Zr2HfAl4C6 (space group R3m), In incorporated on the Al sublattice (InAl) (site 2 of 4), substituted fraction x = 1/16 / r2SCAN+SOC / electronic density of states near the Fermi level (within about 0.4 eV) 0.132 states/eV per atom
Ti3AlC (space group R-3m), Nb substituting for Al, 1 in 7 / hybrid DFT (HSE06) / ΔE_sub 1.49 eV
Y4SbBi3 (space group P2/c), neutral missing Sb atom (VSb), 32-atom simulation cell, with respect to the elemental phases / DFT-LDA (remark: doubtful: it includes the strain energy of another functional's geometry) / E_f 3.82 eV
FeNaFr2Cl6 (space group Fm-3m) / DFT (PBEsol) / heat of formation -1.52 eV/atom
TaIrO4 (space group C2/m), (001) surface, 12.7 Å film / hybrid DFT (HSE06) / calculated direct gap E_g,dir 1.853 eV
ZnHg3S2Se2 (space group Cmm2) / DFT (r2SCAN) / unit-cell parameter a 8.331 angstrom / lattice parameter b 8.414 angstrom / c-axis lattice parameter 5.914 angstrom
LiK2BO3 (space group P1), P incorporated on the O sublattice (PO) (site 3 of 3), substituted fraction x = 1/18 / DFT (PBEsol) / total magnetization of the cell 1 Bohr magnetons / highest spin moment of any atom 0.263 Bohr magnetons
A15 AuNb3, La incorporated on the Nb sublattice (LaNb), x_La = 8.33% / DFT (r2SCAN) / electronic density of states near the Fermi level (within about 0.4 eV) 0.961 states/eV per atom
Rh4ZrSc5 (space group P4/mmm), (1 1 0) slab, film thickness 9.0 Å / DFT-LDA (remark: doubtful) / electronic density of states near the Fermi level (within about 0.2 eV) 0.788 states/eV per atom
UPS (space group P4/nmm), neutral O interstitial, 24-atom cell / HSE12 / total magnetization of the cell 18.41 Bohr magnetons / highest spin moment of any atom 2.388 Bohr magnetons
Ag7ZnPt (space group Imm2) / hybrid DFT (HSE06) / V/N 17.0 Å^3/atom
CoIrTiSi (space group F-43m) / r2SCANh (remark: not the ground state) / calculated max. energy gap near E_F 0.899 eV / calculated electronic gap between occupied and empty levels 0.899 eV / highest spin moment of any atom 1.756 Bohr magnetons
Eu2PBr (space group R-3m), (11-20) surface, 6.3 Å film / DFT (PBEsol) / E_surf 0.91 J/m^2
ScAs, (001) film, about 14 Å thick, with Lu for the outermost Sc / DFT-LDA / calculated E_gap 0.00 eV
W2N (space group P63/mmc) / r2SCAN+SOC / electronic density of states near the Fermi level (within about 0.4 eV) 0.483 states/eV per atom
Zn7HgSeTe7 (space group Pm), Bi incorporated on the Te sublattice (BiTe) (site 3 of 7), substituted fraction x = 1/14 / DFT (r2SCAN) (remark: doubtful) / calculated max. energy gap near E_F 0.513 eV
NbLuO4 (space group C2/m), (0 0 1) slab, film thickness 6.7 Å / vdW-DF-cx / electron affinity 3.32 eV
LaNi2SnP (space group P4/nmm) / DFT-LDA / electronic density of states near the Fermi level (within about 0.2 eV) 0.621 states/eV per atom
GeSb2Te4 (space group R3m), In incorporated on the Sb sublattice (InSb) (site 2 of 2), substituted fraction x = 1/8 / DFT (r2SCAN) (remark: doubtful: it includes the strain energy of another functional's geometry) / ΔE_sub -0.69 eV
AlIn5P6 (space group C2), Ge incorporated on the P sublattice (GeP) (site 3 of 3), substituted fraction x = 1/18 / DFT (PBEsol) (remark: doubtful: it relaxed to a cell whose proportions differ from the given one's by over 8%) / calculated max. energy gap near E_F 0.766 eV / calculated electronic gap between occupied and empty levels 0.000 eV
GaAg2BO4 (space group I-4), Zn incorporated on the Ga sublattice (ZnGa), substituted fraction x = 1/5 / DFT (PBEsol) / total magnetization of the cell 0.978 Bohr magnetons / highest spin moment of any atom 0.068 Bohr magnetons
VPbAsO6 (space group P312), (11-20) slab, film thickness 10.0 Å / HISS+SOC (remark: doubtful: it includes the strain energy of another functional's geometry) / E_surf 0.15 J/m^2
Gd2Mo3O12 (space group P-421m), N substituting for O (site 3 of 4), 1 in 24 / DFT (r2SCAN) (remark: doubtful: it includes the strain energy of another functional's geometry) / ΔE_sub 5.06 eV
PtCuAl (space group F-43m), (110) surface, 10.2 Å film / DFT (r2SCAN) / mean distance to the closest neighbouring atom 2.473 angstrom / distance between the top and bottom atomic planes of the slab 8.301 angstrom / minimum nearest-neighbour distance 2.445 angstrom
Zn4HgSTe4 (space group Imm2) / DFT (PBEsol) / bulk elastic modulus 52 GPa
Nb2Ni7 (space group C2/m), V substituting for Nb, 12.5% V / DFT (PBEsol) / electronic density of states near the Fermi level (within about 0.4 eV) 0.933 states/eV per atom
BiAu (space group Fddd), (0 0 1) slab, film thickness 11.6 Å / HISS / calculated E_gap 0.00 eV
Hf2TiCrN4 (space group I-4m2), neutral Cr vacancy, 32-atom cell / DFT (PBEsol) / electronic density of states near the Fermi level (within about 0.4 eV) 0.371 states/eV per atom / spin polarization ratio near the Fermi energy 10.15 % / highest spin moment of any atom 2.343 Bohr magnetons
Ni6VGe6 (space group P6/mmm), (10-11) slab, film thickness 3.8 Å / PBEsol+DMFT (remark: doubtful: the result may owe much to the strain of another method's geometry) / largest lasting magnetic moment of any d shell in the paramagnetic regime 3.025 Bohr magnetons / largest instantaneous d-shell magnetic moment 3.263 Bohr magnetons
RhTaZr2 (space group P4/mmm), neutral Rh on the Zr site (RhZr), 32-atom simulation cell, with respect to the elemental phases / hybrid DFT (HSE06) (remark: doubtful: it includes the strain energy of another functional's geometry) / E_f -0.15 eV
InZnScY (space group P42/mmc) / PBEsol+SOC / electronic density of states near the Fermi level (within about 0.4 eV) 0.736 states/eV per atom
Ga4AlNP4 (space group P1) / DFT (PBEsol) / V/N 17.9 Å^3/atom